Crystal, Case, Theory, Remark, Result
second transition state in the aqueous cleavage of the Si-O bond of Si(OSiH3)2(CH3)-OSiH3 (a cluster model of a low-k organosilicate) by HF2⁻ with NH4⁺, "3 further explicit waters, etchant at 1 mol/L, its parts already together, associative path; at this point: Si-O breaks and H transfer", ωB97M-V/SMD//B3LYP-D4, -, Wiberg index of the scissile Si–O bond to the leaving group 0.26; IAO partial charge of the central Si 1.82 e; net atomic charge of the leaving O from IAO population analysis -0.89 e
the third intermediate in the aqueous cleavage of the Si-O bond of Si(OSiH3)2(NH2)-OSiH3 (a cluster model of silicon oxynitride) by HF, "3 further explicit waters, etchant at 1 mol/L, associative path; at this point: adduct", ωB97M-V/SMD//B3LYP-D4, -, Wiberg index of the scissile Si–O bond to the leaving group 0.59; IAO partial charge of the central Si 1.84 e; net atomic charge of the leaving O from IAO population analysis -1.03 e; new-bond Si–F Wiberg index 0.51
second transition state in the aqueous cleavage of the Si-O bond of SiF3-OSi(OH)3 (a cluster model of SiO2) by HF with HCl, "3 further explicit waters, etchant at 1 mol/L, its parts already together, associative path; at this point: Si-O forms and H transfer", ωB97M-V/SMD//B3LYP-D4, -, Wiberg index of the scissile Si–O bond to the leaving group 0.57; IAO partial charge of the central Si 2.04 e; net atomic charge of the leaving O from IAO population analysis -0.99 e; Wiberg index for the partially formed Si-O bond 0.07
intermediate in the aqueous cleavage of the Si-O bond of Si(CH3)3-OSi(OH)3 (a cluster model of a silylated oxide or low-k film) by H2O2 (keeping its O-O bond), "3 further explicit waters, etchant at 1 mol/L, associative path; at this point: adduct", ωB97M-V/SMD//B3LYP-D4, -, Wiberg index of the scissile Si–O bond to the leaving group 0.42; IAO partial charge of the central Si 1.50 e; net atomic charge of the leaving O from IAO population analysis -1.02 e
first saddle point along the Si–O bond-breaking path for Si(OH)2F-OSi(OH)3 (SiO2 cluster model) + H3PO4 + H3O⁺ in water, "3 further explicit waters, etchant at 1 mol/L, its parts already together, associative path; at this point: Si-O forms", ωB97M-V/SMD//B3LYP-D4, -, Wiberg index of the scissile Si–O bond to the leaving group 0.73; IAO partial charge of the central Si 1.98 e; net atomic charge of the leaving O from IAO population analysis -1.01 e; Wiberg index for the partially formed Si-O bond 0.22
third transition state in the aqueous cleavage of the Si-O bond of Si(OH)3-OGa(OH)2(H2O) (a cluster model of a silicate of Ga) by acid hydrolysis with H3O⁺, "3 further explicit waters, etchant at 1 mol/L, associative path; at this point: Si-O breaks", ωB97M-V/SMD//B3LYP-D4, -, Wiberg index of the scissile Si–O bond to the leaving group 0.22; IAO partial charge of the central Si 1.92 e; net atomic charge of the leaving O from IAO population analysis -0.84 e
the first transition state in the aqueous cleavage of the Si-O bond of Si(OH)2F-OSi(OH)3 (a cluster model of SiO2) by water (helped by ethylenediamine), "3 further explicit waters, etchant at 1 mol/L, associative path; at this point: Si-O forms and H transfer", ωB97M-V/SMD//B3LYP-D4, -, Wiberg index of the scissile Si–O bond to the leaving group 0.68; IAO partial charge of the central Si 1.93 e; net atomic charge of the leaving O from IAO population analysis -1.03 e; Wiberg index for the partially formed Si-O bond 0.39
second transition state in the aqueous cleavage of the Si-O bond of Si(OH)F2-OH by F⁻, "3 further explicit waters, etchant at 1 mol/L, associative path; at this point: Si-O forms", ωB97M-V/SMD//B3LYP-D4, -, Wiberg index of the scissile Si–O bond to the leaving group 0.62; IAO partial charge of the central Si 1.97 e; net atomic charge of the leaving O from IAO population analysis -0.88 e; Wiberg index for the partially formed Si-O bond 0.15
first transition structure for hydrolytic Si–O bond scission aided by H2SO4 in Si(OSiH3)2(OH)-OSiH3 (a molecular model of SiO2) in aqueous medium, "3 further explicit waters, etchant at 1 mol/L, its parts already together, associative path; at this point: Si-O forms", ωB97M-V/SMD//B3LYP-D4, -, Wiberg index of the scissile Si–O bond to the leaving group 0.59; IAO partial charge of the central Si 1.89 e; net atomic charge of the leaving O from IAO population analysis -0.99 e; Wiberg index for the partially formed Si-O bond 0.22
second transition state in the aqueous cleavage of the Si-O bond of Si(OCH3)2(CH2CH2CH3)-OCH3 by OH⁻, "3 further explicit waters, etchant at 1 mol/L, associative path; at this point: Si-O breaks and H transfer", ωB97M-V/SMD//B3LYP-D4, -, Wiberg index of the scissile Si–O bond to the leaving group 0.19; IAO partial charge of the central Si 1.75 e; net atomic charge of the leaving O from IAO population analysis -0.73 e
second transition state in the aqueous cleavage of the Si-O bond of Si(OH)3-OSi(OH)3 (a cluster model of SiO2) by water (helped by acetic acid), "3 further explicit waters, etchant at 1 mol/L, associative path; at this point: 2 H transfers", ωB97M-V/SMD//B3LYP-D4, -, Wiberg index of the scissile Si–O bond to the leaving group 0.39; IAO partial charge of the central Si 1.88 e; net atomic charge of the leaving O from IAO population analysis -0.89 e
third transition state in the aqueous cleavage of the Si-O bond of Si(OH)F2-OSiH3 (a cluster model of SiO2) by H2O2 (keeping its O-O bond), "3 further explicit waters, etchant at 1 mol/L, associative path; at this point: Si-O breaks", ωB97M-V/SMD//B3LYP-D4, -, Wiberg index of the scissile Si–O bond to the leaving group 0.22; IAO partial charge of the central Si 2.00 e; net atomic charge of the leaving O from IAO population analysis -0.86 e
fourth transition state in the aqueous cleavage of the Si-O bond of SiF3-OSi(OSiH3)3 (a cluster model of SiO2) by acid hydrolysis with H3O⁺, "3 further explicit waters, etchant at 1 mol/L, associative path; at this point: Si-O breaks", ωB97M-V/SMD//B3LYP-D4, -, Wiberg index of the scissile Si–O bond to the leaving group 0.27; IAO partial charge of the central Si 2.05 e; net atomic charge of the leaving O from IAO population analysis -0.85 e
the first intermediate in the aqueous cleavage of the Si-O bond of Si(OH)2-O in the ring Si(OH)2O(Si(OH)2O) (a cluster model of strained SiO2) by water, "3 further explicit waters, in pure water, associative path; at this point: adduct", ωB97M-V/SMD//B3LYP-D4, -, Wiberg index of the scissile Si–O bond to the leaving group 0.64; IAO partial charge of the central Si 1.88 e; net atomic charge of the leaving O from IAO population analysis -1.06 e
second intermediate in the aqueous cleavage of the Si-O bond of SiF3-OPO(OH)2 (a cluster model of phosphosilicate glass) by acid hydrolysis with H3O⁺, "3 further explicit waters, etchant at 1 mol/L, associative path; at this point: adduct", ωB97M-V/SMD//B3LYP-D4, -, Wiberg index of the scissile Si–O bond to the leaving group 0.47; IAO partial charge of the central Si 2.04 e; net atomic charge of the leaving O from IAO population analysis -0.96 e
the transition state in the aqueous cleavage of the Si-O bond of Si(CH3)2(OH)-OSi(OH)3 (a cluster model of a low-k organosilicate) by HF with H3O⁺, "3 further explicit waters, etchant at 1 mol/L, its parts already together, direct path with no adduct; at this point: Si-F forms, Si-O breaks and 3 H transfers", ωB97M-V/SMD//B3LYP-D4, -, Wiberg index of the scissile Si–O bond to the leaving group 0.41; IAO partial charge of the central Si 1.68 e; net atomic charge of the leaving O from IAO population analysis -0.95 e; Wiberg index for the partially formed Si-F bond 0.38
third transition state in the aqueous cleavage of the Si-O bond of Si(OSiH3)(OH)2-OSiH3 (a cluster model of SiO2) by water (helped by acetic acid), "3 further explicit waters, etchant at 1 mol/L, associative path; at this point: H transfer", ωB97M-V/SMD//B3LYP-D4, -, Wiberg index of the scissile Si–O bond to the leaving group 0.44; IAO partial charge of the central Si 1.87 e; net atomic charge of the leaving O from IAO population analysis -0.90 e
second transition state in the aqueous cleavage of the Si-O bond of Si(OH)F2-OSiH3 (a cluster model of SiO2) by F⁻ with NH4⁺, "3 further explicit waters, etchant at 1 mol/L, its parts already together, associative path; at this point: Si-O forms", ωB97M-V/SMD//B3LYP-D4, -, Wiberg index of the scissile Si–O bond to the leaving group 0.65; IAO partial charge of the central Si 1.98 e; net atomic charge of the leaving O from IAO population analysis -1.03 e; Wiberg index for the partially formed Si-O bond 0.09
first intermediate in the aqueous cleavage of the Si-O bond of SiF3-OSO2OH (a cluster model of SiO2 in sulfuric acid) by water, "3 further explicit waters, in pure water, associative path; at this point: adduct", ωB97M-V/SMD//B3LYP-D4, -, Wiberg index of the scissile Si–O bond to the leaving group 0.66; IAO partial charge of the central Si 2.05 e; net atomic charge of the leaving O from IAO population analysis -0.97 e
third intermediate in the aqueous cleavage of the Si-O bond of SiF3-OSiH3 (a cluster model of SiO2) by OH⁻, "3 further explicit waters, etchant at 1 mol/L, associative path; at this point: adduct", ωB97M-V/SMD//B3LYP-D4, -, Wiberg index of the scissile Si–O bond to the leaving group 0.31; IAO partial charge of the central Si 1.94 e; net atomic charge of the leaving O from IAO population analysis -0.84 e
second transition state in the aqueous cleavage of the Si-O bond of SiF3-OH by H3PO4, "3 further explicit waters, etchant at 1 mol/L, associative path; at this point: Si-O forms", ωB97M-V/SMD//B3LYP-D4, -, Wiberg index of the scissile Si–O bond to the leaving group 0.64; IAO partial charge of the central Si 2.01 e; net atomic charge of the leaving O from IAO population analysis -0.84 e; Wiberg index for the partially formed Si-O bond 0.06
the transition state in the aqueous cleavage of the Si-O bond of SiH(SiH3)2-OH (a cluster model of silicon) by H3PO4, "3 further explicit waters, etchant at 1 mol/L, direct path with no adduct; at this point: Si-O forms, Si-O breaks and 3 H transfers", ωB97M-V/SMD//B3LYP-D4, -, Wiberg index of the scissile Si–O bond to the leaving group 0.51; IAO partial charge of the central Si 0.63 e; net atomic charge of the leaving O from IAO population analysis -0.80 e; Wiberg index for the partially formed Si-O bond 0.25
the second intermediate in the aqueous cleavage of the Si-O bond of SiF3-OB(OH)3⁻ (a cluster model of borosilicate glass) by F⁻, "3 further explicit waters, etchant at 1 mol/L, associative path; at this point: adduct", ωB97M-V/SMD//B3LYP-D4, continuum solvation is poor at so high a charge, Wiberg index of the scissile Si–O bond to the leaving group 0.61; IAO partial charge of the central Si 1.96 e; net atomic charge of the leaving O from IAO population analysis -0.91 e
third intermediate in the aqueous cleavage of the Si-O bond of SiF3-OH by H3PO4, "3 further explicit waters, etchant at 1 mol/L, associative path; at this point: adduct", ωB97M-V/SMD//B3LYP-D4, -, Wiberg index of the scissile Si–O bond to the leaving group 0.45; IAO partial charge of the central Si 1.97 e; net atomic charge of the leaving O from IAO population analysis -0.69 e
first intermediate in the aqueous cleavage of the Si-O bond of SiF2-O in the ring SiF2O(SiH2O)4 (a cluster model of SiO2) by F⁻, "3 further explicit waters, etchant at 1 mol/L, associative path; at this point: adduct", ωB97M-V/SMD//B3LYP-D4, -, Wiberg index of the scissile Si–O bond to the leaving group 0.68; IAO partial charge of the central Si 1.99 e; net atomic charge of the leaving O from IAO population analysis -1.01 e
third TS in the Si-O bond-breaking reaction between HF2⁻(aq) and the SiO2 model cluster Si(OSiH3)2Cl-OSiH3, "3 further explicit waters, etchant at 1 mol/L, associative path; at this point: Si-O breaks", ωB97M-V/SMD//B3LYP-D4, -, Wiberg index of the scissile Si–O bond to the leaving group 0.19; IAO partial charge of the central Si 1.81 e; net atomic charge of the leaving O from IAO population analysis -0.87 e
"TS1 (aqueous Si–O cleavage by HF2⁻, Si(OH)3-OSiH3 cluster model of SiO2)", "no further explicit waters, etchant at 1 mol/L, associative path; at this point: Si-F forms", ωB97M-V/SMD//B3LYP-D4, -, Wiberg index of the scissile Si–O bond to the leaving group 0.64; IAO partial charge of the central Si 1.91 e; net atomic charge of the leaving O from IAO population analysis -1.04 e; Wiberg index for the partially formed Si-F bond 0.21
second transition state in the aqueous cleavage of the Si-O bond of SiF2-O in the ring SiF2O(SiH2O)2 (a cluster model of strained SiO2) by HF2⁻, "3 further explicit waters, etchant at 1 mol/L, associative path; at this point: Si-O forms and H transfer", ωB97M-V/SMD//B3LYP-D4, -, Wiberg index of the scissile Si–O bond to the leaving group 0.60; IAO partial charge of the central Si 1.98 e; net atomic charge of the leaving O from IAO population analysis -1.00 e; Wiberg index for the partially formed Si-O bond 0.05
the second transition state in the aqueous cleavage of the Si-O bond of Si(OH)3-OSiF3 (a cluster model of SiO2) by acid hydrolysis with H3O⁺, "3 further explicit waters, etchant at 1 mol/L, associative path; at this point: Si-O breaks and H transfer", ωB97M-V/SMD//B3LYP-D4, -, Wiberg index of the scissile Si–O bond to the leaving group 0.34; IAO partial charge of the central Si 1.91 e; net atomic charge of the leaving O from IAO population analysis -0.91 e
third transition state in the aqueous cleavage of the Si-O bond of Si(OH)2F-OSiH3 (a cluster model of SiO2) by acid hydrolysis with H3O⁺, "6 further explicit waters, etchant at 1 mol/L, associative path; at this point: 2 H transfers", ωB97M-V/SMD//B3LYP-D4, -, Wiberg index of the scissile Si–O bond to the leaving group 0.43; IAO partial charge of the central Si 1.92 e; net atomic charge of the leaving O from IAO population analysis -0.92 e
the third transition state in the aqueous cleavage of the Si-O bond of Si(OH)F2-OSiH3 (a cluster model of SiO2) by HO2⁻ (keeping its O-O bond), "3 further explicit waters, etchant at 1 mol/L, associative path; at this point: 2 H transfers", ωB97M-V/SMD//B3LYP-D4, -, Wiberg index of the scissile Si–O bond to the leaving group 0.44; IAO partial charge of the central Si 1.87 e; net atomic charge of the leaving O from IAO population analysis -0.94 e
fourth transition state in the aqueous cleavage of the Si-O bond of SiF3-OAs(OH)2 (a cluster model of arsenic-doped oxide) by H3PO4, "3 further explicit waters, etchant at 1 mol/L, associative path; at this point: Si-O breaks", ωB97M-V/SMD//B3LYP-D4, -, Wiberg index of the scissile Si–O bond to the leaving group 0.07; IAO partial charge of the central Si 2.02 e; net atomic charge of the leaving O from IAO population analysis -0.79 e